monoclinic hafnia [P21/c], O-site C neighboring Hf-site Zr (C(O)–Zr(Hf)), charge -2, on the O site with 4 Hf at 2.14 to 2.25 Å, atom: C with 1 Zr at 2.10 Å, 3 Hf at 2.10 to 2.16 Å and 3 O at 2.64 to 2.73 Å, part of the defect / r2SCAN ΔSCF (remark: such values missed their lab check) / initial-state part of the C 1s shift (relative to interstitial C at charge +4): -10.80 eV
Mo(110), with half a layer of O in threefold hollows (2×1), C atom (bonded to 3 H and C) of intact adsorbed EtSH, coverage 0.89 per nm² / r2SCAN ΔSCF on r2SCAN+rVV10 geometries (remark: not checked against measurements; at best metastable, as a reacted form is lower) / initial-state part of the C 1s shift (relative to C bonded to 3 H and C in gaseous EtSH, after adding the adsorbate-free surface's work function): 1.33 eV